Simulation summary

Formula  Symmetry  Case  Functional  Remark  Result
Ge  Fd3̄m  ordered alloy formed by replacing 1 out of every 16 Ge atoms with Si, neutral Ge15Si cell of symmetry F-43m, in shear on (111) along [11-2], other stresses relaxed  r²SCAN  not checked against measurements; earlier instabilities weren't tested  τ_ideal (true shear stress, first peak) 6.40 GPa; engineering shear strain at peak shear stress 28 %; relative change in theoretical shear strength compared with the undoped material 3.4 %
TiO₂  I4₁/amd  anatase structure, in shear on (001) along [010], other stresses relaxed  HSE06 on r²SCAN geometries  the same calculation in r2SCAN missed its lab check; in r2SCAN an instability sets in before the peak  ideal shear strength (estimated at the r2SCAN peak strain) 7.53 GPa
GaSb  F-43m  under a constant hydrostatic pressure of 4 GPa, in shear on (111) along [11-2], other stresses relaxed, stress and strain counted from the hydrostatic state  HSE06 on r²SCAN geometries  not checked against measurements; a rough estimate, from a coarse k-mesh  ideal shear strength (estimated at the r2SCAN peak strain) 4.40 GPa